According to r2SCAN50, alpha-SnS has a calculated lowest direct band-gap energy E_dir of 3.654 eV. As measured, SnS (Pnma) has a smallest direct gap of 1.3 eV (orthorhombic). According to HSE06, Ba3Sb2 (P-3m1) has a calculated lowest direct band-gap energy E_dir of 1.134 eV.